r2SCAN with semicore states gives an O atom (bonded to 2 In, 1 Ga and 1 Zn at 1.92 to 2.30 Å) in amorphous 1:2:1 indium-gallium-zinc oxide (defect-free, melt-quenched sample 7) (remark: such values missed their lab check; a learned potential made the glass) a quadrupole coupling C_Q of ¹⁷O of 3.54 MHz.
harmonic transition-state theory on optB88-vdW//rev-vdW-DF2 predicts that the reaction Ni(EtCp)* → Ni* + (EtCp)* on Al-terminated Ni2Al3(10-11) (remark: the same calculation in rev-vdW-DF2 missed its lab check on barriers; the surface itself rearranges; DFT didn't follow the whole path) has a log10 of the forward rate constant in s⁻¹ (200 °C) of -5.2, a log10 of the forward rate constant in s⁻¹ (300 °C) of -2.2 and a log10 of the forward rate constant in s⁻¹ (400 °C) of 0.0.
HSE06-D3(BJ)//r2SCAN+rVV10 gives the reaction O-H* + ZnCl2 → O-ZnCl* + HCl (first ligand exchange) on OH-terminated β-Ga2O3(010) with 5.8 terminal OH/nm² plus 5.8 bridging OH/nm² (surface cell area 1.37 nm²) (remark: not checked against measurements) an adsorption energy before reaction (negative if bound) of -1.96 eV and a reaction energy (from the separated reactants to the separated products, at the best site found) of -0.95 eV.
r2SCAN+rVV10 gives the etch step (*Si)2(*SiH)SiH + I(g) → (*Si)2(*SiH)Si• + HI(g) (I• taking H) on Si(100)-(2×1), with one H on each dimer atom (1.18 nm² cell) (remark: not checked against measurements; the gas has taken charge in one state, which semilocal DFT tends to put too low; without the halogen atom's spin-orbit coupling) an adsorption energy before reaction (negative if bound) of -0.53 eV.
RPBE predicts that manganese diffusion along the (11-22)[1-100] symmetric tilt grain boundary in hexagonal close-packed ruthenium (remark: the same calculation in r2SCAN missed its lab check) has a migration barrier of the pair of substitutional Mn and a vacancy on Ru sites (along [1-100]) of 1.73 eV, a migration barrier of the pair of substitutional Mn and a vacancy on Ru sites (along [11-2-3]) of 1.10 eV, a migration barrier of the Mn interstitial or interstitialcy (along [1-100]) of 2.32 eV and a migration barrier of the Mn interstitial or interstitialcy (along [11-2-3]) of 2.14 eV.
HSE06 on r2SCAN geometries gives Tl-doped Si3Ge (P-4m2, 6.25% of Ge sites substituted, 7.5×10²⁰ cm⁻³) (atomically ordered alloy, neutral dopants on a regular lattice, r2SCAN cell of the dopant-free crystal, SOC off) (remark: not checked against measurements) a Fermi level below the valence band edge (undoped host with as many holes in rigid bands) of 0.277 eV and a density of states at the Fermi level (undoped host with as many holes in rigid bands) of 4.4e+21 per eV per cm³.
DD-r2SCAN gives C on N's site next to Ge on Si's site in beta-Si3N4 (P63/m) (in its lowest form at each charge) (remark: its two charges lie on unlike sites or axes; not checked against measurements) a transition level above valence band (0/-1) of 2.68 eV, a pressure coefficient of the transition level's height above the valence band (0/-1) of -2 meV/GPa and a pressure coefficient of the transition level's depth below the conduction band (0/-1) of 16 meV/GPa.
TASK on r2SCAN geometries gives Ti-doped Zn2SnO4 (P4122), 12.5% Ti_Sn, 1.5×10²¹ cm⁻³ (regularly spaced neutral dopants, constrained to the pristine r2SCAN cell, no SO coupling) (remark: not checked against measurements) a mean energy of the second-lowest Ti d level in the conduction band (above the valence band edge) of 6.10 eV, a bottom of the second-lowest Ti d level in the conduction band (above the valence band edge) of 5.83 eV, a top of the second-lowest Ti d level in the conduction band (above the valence band edge) of 6.54 eV, a filling of the second-lowest Ti d level in the conduction band of 0.0 % and a share on Ti of the second-lowest Ti d level in the conduction band of 47 %.
r2SCAN with semicore states predicts that a Ga atom (bonded to 4 O at 1.81 to 1.86 Å) (the lower in coupling of 2 such) in amorphous In-Ga oxide (In:Ga = 1:5) (defect-free, quenched sample 8) (remark: such values missed their lab check; a learned potential made the glass) has a quadrupole coupling C_Q of ⁷¹Ga of 17.9 MHz.
harmonic transition-state theory on RPBE//rev-vdW-DF2 predicts that Cl loss from TaCl5* to give TaCl4* and Cl* on the Al-terminated (110) facet of Al3Ta already carrying 4.3 I adatoms per nm² (1.4 nm² surface supercell) (remark: any barrier to entering the layer is left out) has a log10 of the reaction probability per collision from the gas (300 °C, if the layer doesn't block it) of -22.5.
r2SCAN+rVV10 gives a shorted FeCAP made of (111)-oriented Pca21 HfO2 and Ru(0001) electrodes (8 cation planes thick, hcp Ru strained to fit the film, abrupt single-domain model, polarization counted from cubic fluorite, planes counted from the interface that the polarization points away from) (remark: not checked against measurements) a mean cation Bader charge in cation plane 7 of 2.66 e and a mean cation Bader charge in cation plane 8 of 2.51 e.
r2SCAN+rVV10 predicts that a Si dangling bond (three O back bonds) near the SiO2/Si(001) interface (model 3) (3.6 Å into the amorphous SiO2 from interface 2, total charge 0, reaction: Si-H + NH3 → Si-NH2 + H2) (remark: one path at one site in one model; the products have a lower arrangement; not checked against measurements) has a reverse barrier of 1.68 eV.